InGaZnO4 in a low-density amorphous state at 4.75 g/cm³, Ga atom (bonded to 4 O; 2.12 Å from the defect) at an O vacancy (charge +2; the missing O was bonded to 2 In, 1 Ga and 1 Zn; nearest metals Ga at 2.1 Å, In at 2.2 Å, In at 2.7 Å, Zn at 2.9 Å and Ga at 3.1 Å) by r²SCAN (remark: such values missed their lab check; a learned potential made the glass; includes a lasting rearrangement of the glass) → nuclear quadrupole coupling constant C_Q of ⁷¹Ga 17.7 MHz, η (EFG) 0.35